DFT results

GeSi3O8 (C2); DFT (PBE); minimum distance from Ge to its nearest neighbors: 1.753 Å; d_max from Ge to its first coordination shell: 1.756 Å
Sn2Ge2S4TeSe3, sheet; DFT (PBEsol) (remark: doubtful: the k-mesh, or the interpolation on it, may be too coarse); minimum distance from Ge to its nearest neighbors: 2.473 Å
ordered RuGe0.5Si0.5 (P2_1); DFT (PBEsol); minimum distance from Ge to its nearest neighbors: 2.431 Å; d_max from Ge to its first coordination shell: 2.995 Å
ordered NiGe0.25Si0.75 (Pm); DFT (PBE); minimum distance from Ge to its nearest neighbors: 2.354 Å; d_max from Ge to its first coordination shell: 2.745 Å
Si2CGe (Cm); DFT (PBEsol); minimum distance from Ge to its nearest neighbors: 2.276 Å; d_max from Ge to its first coordination shell: 2.394 Å
Y2GeSiO7 (Cm); DFT (PBE); minimum distance from Ge to its nearest neighbors: 1.754 Å; d_max from Ge to its first coordination shell: 1.766 Å
GeSiO4 (P21/c); r2SCAN meta-GGA; minimum distance from Ge to its nearest neighbors: 1.858 Å; d_max from Ge to its first coordination shell: 1.888 Å
CaH2GeO4 (I-42d), at 9 GPa; r2SCAN meta-GGA (remark: doubtful: two programs disagree under PBEsol); minimum distance from Ge to its nearest neighbors: 1.744 Å; d_max from Ge to its first coordination shell: 1.744 Å